First-principles data

Mo6Al7 (R-3m) was studied in EAM (force field) (remark: doubtful: it relaxed to a cell whose proportions differ from the given one's by over 8%; without LO-TO splitting), where its maximum zone-center phonon frequency (no LO-TO splitting) equals 452 cm-1.